Simulation summary

## ordered Sr0.75Ca0.25O (#65), S_O (next to 2 Ca and 4 Sr), 1/16 substitution
r2SCAN+rVV10 results
substitution energy: 2.3 eV

## As2In6P3Sb (#1), neutral V_In (site 6 of 6), 36-atom supercell, referenced to the pure elements
SevenNet-0 (machine-learned potential) results
formation energy: 1.6 eV

## Mn4AuSiC2 (P-6m2), neutral Si-on-Au antisite, 32-atom cell, from the pure elements
hybrid DFT (HSE06) results
remark: doubtful: it includes the strain energy of another functional's geometry
formation energy: 0.3 eV

## BaHf2O6Pb (#38), Sb_Pb, 1/4 substitution
HISS results
calculated widest gap near the Fermi level: 3.155 eV
calculated gap between filled and empty levels: 2.056 eV
net spin moment of the cell: 1 μB
largest spin moment on one atom: 0.170 μB

## BeNaSb (#194), Si_Sb, 1/8 substitution
LAK results
remark: doubtful: the moment doesn't fit the electron count, so bands are partly filled on this k-mesh
net spin moment of the cell: 0.554 μB
largest spin moment on one atom: 0.064 μB

## As5AuSr8 (#82), neutral As_i, 28-atom supercell, referenced to the pure elements
TM results
remark: doubtful: it includes the strain energy of another functional's geometry
formation energy: -0.1 eV

## CuSbTe (Pnma), Mn substituting for Cu, 1 in 8
hybrid DFT (HSE06) results
remark: doubtful: the moment doesn't fit the electron count, so bands are partly filled on this k-mesh
calculated gap between filled and empty levels: 0.000 eV
net spin moment of the cell: 4.5 μB
largest spin moment on one atom: 4.380 μB

## MgO (#225), Ge_Mg, 1/27 substitution
mBJ results
calculated widest gap near the Fermi level: 3.944 eV
calculated gap between filled and empty levels: 3.944 eV
experiment: undoped MgO (Fm-3m): band gap = 7.7 eV (direct, optical)

## NiAu5Cu6 (Cmmm), neutral Au vacancy (site 2 of 3), 36-atom cell
hybrid DFT (HSE06) results
density of states within about 0.4 eV of the Fermi level: 0.233 states/eV per atom

## Ga3PAsSb (P3m1), Se substituting for P (site 1 of 2), 1 in 8
DFT (r2SCAN) results
remark: doubtful
substitution energy: 0.2 eV

## AlSi2Ta5 (#140)
vdW-DF3-opt1 results
density of states within about 0.4 eV of the Fermi level: 0.289 states/eV per atom

## Hf4Sb2AsP (P-3m1), neutral As-on-P antisite, 32-atom cell, from the pure elements
hybrid DFT (HSE06) results
remark: doubtful: it includes the strain energy of another functional's geometry
formation energy: 0.7 eV